PBEsol run on HfZrSi2O8 (space group Pmm2), at 7.5 GPa finished: directionally averaged hole effective mass (harmonic mean) = 1.141 m_e
PBEsol run on AlGaS3 (space group Cm) (remark: doubtful) finished: directionally averaged hole effective mass (harmonic mean) = 1.053 m_e
PBE+D3 run on ordered Si2.5Ge0.5N4 (space group Pm), +2% biaxial strain in the (001) plane finished: directionally averaged hole effective mass (harmonic mean) = 1.030 m_e
PBE run on HfO6Zr2 (space group C2), -2% uniaxial strain along [001] (remark: doubtful) finished: directionally averaged hole effective mass (harmonic mean) = 2.145 m_e
PBE+D3(BJ) run on As2Se3 (space group C2/m), -2% uniaxial strain along [001] (remark: doubtful: the k-points may have missed a band edge, or a crossing of bands) finished: directionally averaged hole effective mass (harmonic mean) = 0.225 m_e
optB88-vdW run on ordered GeS0.5Se0.5 (space group Pmn21) finished: directionally averaged hole effective mass (harmonic mean) = 0.406 m_e
r2SCAN+D3(BJ) run on ordered In0.75Ga0.25Te0.25Se0.75 (space group Pm) finished: directionally averaged hole effective mass (harmonic mean) = 0.217 m_e
PBEsol run on ordered ZnS0.5Se0.5 (space group P3m1), -0.5% uniaxial strain along [0001] finished: directionally averaged hole effective mass (harmonic mean) = 0.341 m_e, energy relative to the unstrained structure = 0.201 meV per atom, longitudinal stress in uniaxial tension (+) or compression (−) = -0.536 GPa
r2SCAN+rVV10 run on GeO2Zn (space group P4mm), on the lattice of SnGeO2 (remark: doubtful) finished: directionally averaged hole effective mass (harmonic mean) = 0.975 m_e
optB88-vdW run on CdGeO4Sn2 (space group Cm), at 4.5 GPa (remark: doubtful) finished: directionally averaged hole effective mass (harmonic mean) = 1.496 m_e
r2SCAN+rVV10 run on CsLiCrO4 (space group F-43m), +3% biaxial strain in the (111) plane (remark: doubtful) finished: directionally averaged hole effective mass (harmonic mean) = 2.583 m_e
PBE+D3(BJ) run on demicheleite-(Br) (bismuth sulfobromide), -3% biaxial strain in the (100) plane finished: directionally averaged hole effective mass (harmonic mean) = 0.806 m_e, energy relative to the unstrained structure = 10.31 meV per atom, mean in-plane stress σ_∥ (positive = tensile) = -2.174 GPa
PBE run on AlAs3Ga5P3 (space group Pmm2), +2% uniaxial strain along [001] finished: directionally averaged hole effective mass (harmonic mean) = 0.168 m_e
PBEsol run on Ag2BrCl4Li3 (space group R3m) finished: directionally averaged hole effective mass (harmonic mean) = 1.423 m_e
r2SCAN run on AlIn3N6Sc2 (space group Amm2) finished: directionally averaged hole effective mass (harmonic mean) = 1.552 m_e
GLLB-SC run on PbTiO3 (lead titanate) (space group Amm2), on the lattice of PbZrO3 finished: directionally averaged hole effective mass (harmonic mean) = 0.822 m_e
PBE run on ordered ScIn0.5Ga0.5O3 (space group P-6m2) finished: directionally averaged hole effective mass (harmonic mean) = 1.276 m_e
PBEsol run on MgCd2ZnTe4 (space group P3m1) finished: directionally averaged hole effective mass (harmonic mean) = 0.239 m_e
r2SCAN run on ordered InGa0.5Al0.5O3 (space group Cm), +2% biaxial strain in the (001) plane, other dimensions held finished: directionally averaged hole effective mass (harmonic mean) = 2.819 m_e, energy relative to the unstrained structure = 9.252 meV per atom, mean in-plane stress σ_∥ (positive = tensile) = 6.463 GPa
PBE run on BiF3 (space group Pnma) (remark: doubtful) finished: directionally averaged hole effective mass (harmonic mean) = 2.683 m_e
r2SCAN+rVV10 run on AsB2Ga2N3 (space group Pmm2), at 3 GPa finished: directionally averaged hole effective mass (harmonic mean) = 1.127 m_e
r2SCAN run on ordered Ge2Sn0.5Si0.5N4 (space group R3m), +0.5% biaxial strain in the (0001) plane finished: directionally averaged hole effective mass (harmonic mean) = 0.742 m_e, energy relative to the unstrained structure = 0.952 meV per atom, mean in-plane stress σ_∥ (positive = tensile) = 2.972 GPa
PBEsol run on O8Si3Ti (space group Cmmm) finished: directionally averaged hole effective mass (harmonic mean) = 1.496 m_e
LDA run on ordered CdS0.6Se0.4 (space group R3m), +1% biaxial strain in the (0001) plane finished: directionally averaged hole effective mass (harmonic mean) = 0.176 m_e, energy relative to the unstrained structure = 1.565 meV per atom, mean in-plane stress σ_∥ (positive = tensile) = 0.975 GPa
r2SCAN run on ordered Sc0.75Al0.25N (space group C2/m), +6.75% shear strain between [100] and [010] finished: directionally averaged hole effective mass (harmonic mean) = 0.434 m_e, energy relative to the unstrained structure = 21.18 meV per atom, shear stress σ_s = 9.511 GPa
PBE run on Tl2SnCl6 (space group Fm-3m) (remark: doubtful) finished: directionally averaged hole effective mass (harmonic mean) = 1.764 m_e
PBEsol run on LaYbAl2O6 (space group P-3m1) (remark: 4f levels left out) finished: directionally averaged hole effective mass (harmonic mean) = 1.686 m_e
PBE run on GeS12Si2Sn3 (space group P1) finished: directionally averaged hole effective mass (harmonic mean) = 1.842 m_e
PW91 run on K2NiF4-type strontium orthotitanate, -1% biaxial strain in the (110) plane (remark: doubtful) finished: directionally averaged hole effective mass (harmonic mean) = 1.465 m_e
r2SCAN+rVV10 run on La2ScAl3O9 (space group P-3m1), on the lattice of La2YAl3O9 finished: directionally averaged hole effective mass (harmonic mean) = 0.823 m_e
r2SCAN run on Ba2LaNbO6 (space group C2/m), +1.5% biaxial strain in the (010) plane (remark: doubtful) finished: directionally averaged hole effective mass (harmonic mean) = 2.291 m_e
LAK run on CdAl2O4 (cadmium aluminate) (space group Fd-3m), on the lattice of CdGa2O4 (remark: doubtful) finished: directionally averaged hole effective mass (harmonic mean) = 0.801 m_e